DFT-HSE06 run on Si on C's site near the interface of SiO2 on 4H-SiC(1-100), 0.2 Å into the amorphous SiO2 from interface 1, at a site bonded to 1 O + 3 Si (remark: one site in one model; one charge is only metastable; includes a wider rearrangement of the stack; this method missed its lab check) finished: defect level (+2/+1) above EV of 4H-SiC = -0.22 eV, energy of the 4H-SiC CBM above the +2/+1 transition level = 3.35 eV, defect level (+2/+1) above EV of a-SiO₂ = 1.94 eV, (+2/+1) charge transition level below the CBM of amorphous SiO₂ = 5.54 eV